Computed values

When the (100) surface of Cs2AuBr7 (I4/mmm) (15.9 Å film) is calculated with sX-LDA, the electron affinity is 5.47 eV.
When the (11-20) surface of Sc2NS (P63/mmc) (8.3 Å film) is calculated with optPBE-vdW, the D(E) averaged from about 0.2 eV below to about 0.2 eV above EF is 0.379 states/eV per atom.
When Sr2CaSnTe4 (P2/m) is calculated with M08-HX, the calculated largest energy gap near the Fermi level is 4.170 eV and the calculated energy gap between occupied and unoccupied states is 4.170 eV.
When a rhenium dopant on an iridium site in CuAu-type NbIr (sublattice concentration 1/16) is calculated with r²SCAN-L, the D(E) averaged from about 0.4 eV below to about 0.4 eV above EF is 0.872 states/eV per atom.
When the (100) surface of YPd2Si (Pnma) (10.9 Å thick film) is calculated with DFT (PBEsol), the calculated bandgap energy is 0.00 eV.
When a neutral vacancy on the indium sublattice in NbV4In (F-43m) (24 atoms per supercell, pure elements as reference) is calculated with r²SCAN+rVV10 (remark: doubtful: it includes the strain energy of another functional's geometry), the energy of formation is 4.76 eV.
When the (11-20) surface of MgHg3ZnTe5 (R3m) (4.5 Å thick film) is calculated with r²SCAN+D3(BJ), the calculated smallest direct gap is 1.988 eV.
We ran HSE06 hybrid DFT on Pb2SeTe (C2/m) and found that its mean atomic volume is 32.0 Å³ per atom.
Experimentally, Pd2Si (P-62m) has a formation enthalpy of -240.2 kJ/mol. We ran r²SCAN+rVV10 on Pd2Si (P4/nmm) (remark: doubtful: it includes the strain energy of another functional's geometry) and found that its formation enthalpy is -0.63 eV/atom.
We ran PET-OMAD-S+D3(BJ) (machine-learned potential) on a magnesium dopant on an aluminum site in InAlAs2 (P3m1) (sublattice concentration 1/9) and found that its ΔE_sub is 0.09 eV.
When a neutral vacancy on the yttrium sublattice (next to 3 P and 3 S) in Y8P3S4 (C2/m) (30-atom supercell) is calculated with r2SCAN meta-GGA, the mean radial displacement of the defect's first coordination shell (positive outward) is 0.011 Å and the maximum atomic displacement in the host lattice is 0.049 Å.
We ran r²SCAN+SOC on Y2Pt6Si (R-3m) (remark: doubtful: it includes the strain energy of another functional's geometry) and found that its formation enthalpy is -1.14 eV/atom.
When MgZrNi2Bi2 (I-42d) is calculated with PET-OMat-S (machine-learned potential), the elastic tensor component C44 is 47.79 GPa, the Poisson's ratio from the Hill-averaged bulk and shear moduli is 0.259, the isotropic aggregate VP is 4.218 km s⁻¹, the shear sound speed (polycrystalline) is 2.404 km s⁻¹ and the elastic Debye temperature θD is 291.0 K.
When Sn substituting for As in Ga4As3Bi (P-43m) (1 in 12) is calculated with HSE06 hybrid DFT, the calculated energy gap between occupied and unoccupied states is 0.000 eV.
When a rhodium dopant on a ruthenium site in Y5Ru2O12 (C2/m) (sublattice concentration 1/4) is calculated with r2SCAN meta-GGA, the net spin magnetisation per cell is 9 μB and the largest local spin magnetic moment μ_spin is 1.692 μB.
We ran PBEsol+D3(BJ) on the (11-20) surface of CdHg2Zn2S5 (R3m) (8.0 Å film) and found that its calculated bandgap energy is 1.65 eV.